{"formula": "monoclinic Au2Mg", "sg": "C2/m", "xc": "r2SCAN meta-GGA", "calculated SOC-corrected band gap [eV]": 0.00}
{"formula": "tetragonal TlRb4SbCl12", "sg": "P4/mmm", "xc": "r2SCAN+rVV10", "calculated SOC-corrected band gap [eV]": 1.09}